Calculations on hexagonal WVSb$_2$ [P$\bar{6}$m2, No. 187] with DFT (PBE) yield a density of states within about 0.2 eV of the Fermi level of 0.759 states/eV per atom, a mean Fermi velocity of 2.694 10⁵ m/s, a spin polarisation near the Fermi level of 7.26 % and a largest spin moment on one atom of 0.429 μB.
With DFT (PBEsol), we obtain for BP [P63mc] (on the lattice of BAs) a mean distance to the nearest neighbour of 2.061 Å and a mean distance from the P site to its 4 nearest neighbours of 2.068 Å.
Calculations on K2Sn2Se5 [C2/c] with DFT (PBE) yield a mean electron mass of 0.45 m_e.
With DFT (PBEsol), we obtain for a two-dimensional crystal of As$_2$Te$_3$ (+4.8% biaxial strain in its plane) a calculated band gap of 0.26 eV.
Calculations on NiCo3Si8 [Cmmm] (+1.6% biaxial strain in the (010) plane) with WC yield a density of states within about 0.4 eV of the Fermi level of 0.280 states/eV per atom.
With DFT (PBE), we obtain for a two-dimensional crystal of Hf$_2$PtS$_5$Se (+1% uniaxial strain in its plane, at right angles to a shortest lattice vector) (remark: doubtful) an electron affinity of 4.84 eV.
Calculations on tetragonal MnPd$_2$Sb [P4/mmm, No. 123] (spins alternating (110) planes) with DFT (PBE) yield a density of 9.644 g/cm³ and a mean distance to the nearest neighbour of 2.842 Å.
With DFT (PBEsol), we obtain for TiMoGe [P-62m] an energy of formation of -0.45 eV/atom.